| Formula | Symmetry | Case | Method | Remark | Electron affinity [eV] |
|---|---|---|---|---|---|
| ordered CdS0.5Te0.5(100) surface | Pmn2_1 | 8.7 Å slab | r²SCAN | - | 3.91 |
| ordered In0.2Ga0.8P0.8Sb0.2(100) surface | Imm2 | 4.0 Å slab | HSE06 | - | 3.58 |
| ordered Ga0.4Al0.6N(110) surface | I4/mmm | 8.2 Å slab | r²SCAN | - | 2.54 |
| RbNaMgO2 | - | (001) film, about 9 Å thick (on the ordered crystal's own axes), with K for the outermost Rb | HSE06 | - | 1.44 |
| MgCd4O5 | I4/m | (001) surface, 4.6 Å film | HSE12 | - | 3.64 |
| KAcSeTe(11-20) surface | R3m | 4.6 Å slab | PBEsol | - | 2.34 |
| Mg2TaN3 | C2/m | (010) surface, 13.9 Å film | LDA | - | 4.37 |
| potassium hexafluoroarsenate(001) surface | C2/m | 4.2 Å slab | HSE06 | - | 2.47 |
| CoTeBr | C2/m | nanosheet, 5 layers thick | N12-SX | - | 3.87 |
| CaInO2Cl | C2/m | (100) surface, 21.6 Å film | LDA | - | 4.88 |
| YHBrI | P6_3mc | nanosheet, 3 layers thick | r2SCAN+D3(BJ) | doubtful | 2.56 |
| fluorite calcium fluoride(311) surface | - | 6.5 Å slab | r2SCAN+D4 | - | 1.44 |
| MgCdS2 | Pna21 | (100) surface, 7.1 Å film | HSE06 | - | 3.46 |
| Ag2TlAsS4(001) surface | I222 | 12.1 Å slab | HISS | - | 3.77 |
| LiSnS2(10-10) surface | R-3m | 8.7 Å slab | HSE06 | - | 4.25 |
| Cu2CrSe4 | P-42m | nanosheet, 2 layers thick | vdW-DF-cx | - | 4.87 |